reaction Rh(C2H4)2(Cp)* → Rh(C2H4)(Cp)* + C2H4* on Rh(111) precovered with 5.1 O per nm², supercell area of 1.57 nm²
functional: harmonic transition-state theory on optB88-vdW//rev-vdW-DF2
remark: the same calculation in rev-vdW-DF2 missed its lab check on clean surfaces' barriers; any barrier to entering the layer is left out; only an estimate, as no saddle converged; may be too fast, as any rise to the separated fragments isn't counted
log10 of the reaction probability per collision from the gas (300 °C, if the layer doesn't block it): -2.6

reaction Ir(MeCp)(chd)* → Ir(MeCp)* + chd* on Ir(111) precovered with 1.2 (MeCp) per nm², 1.61 nm² cell, chd: 1,3-cyclohexadiene
functional: harmonic transition-state theory on optB88-vdW//rev-vdW-DF2
remark: the same calculation in rev-vdW-DF2 missed its lab check on clean surfaces' barriers; the path may rise further; any barrier to entering the layer is left out; only an estimate, as no saddle converged; may be too fast, as any rise to the separated fragments isn't counted
log10 of the reaction probability per collision from the gas (300 °C, if the layer doesn't block it): -4.4

reaction H2* → 2 H* on Ru(0001) precovered with 1.3 cymene per nm², 1.59 nm² cell, cymene: p-cymene
functional: harmonic transition-state theory on optB88-vdW//rev-vdW-DF2
remark: the same calculation in rev-vdW-DF2 missed its lab check on clean surfaces' barriers; any barrier to entering the layer is left out
log10 of the reaction probability per collision from the gas (300 °C, if the layer doesn't block it): 0.0

CH3CH2OH* → CH3CH2O* + H* on Cp-precovered Mo(110) (2.3 Cp/nm²), supercell area of 1.75 nm²
functional: harmonic transition-state theory on optB88-vdW//rev-vdW-DF2
remark: the same calculation in rev-vdW-DF2 missed its lab check on clean surfaces' barriers; any barrier to entering the layer is left out
log10 of the reaction probability per collision from the gas (300 °C, if the layer doesn't block it): 0.0